DFT results

Mg5Rh3 (I4/mmm), interstitial He / DFT (r2SCAN) (remark: in a cell of 16 atoms) / He binding energy (one added atom): -2.52 eV / change in cell volume induced by one extra helium atom: 11.0 Å^3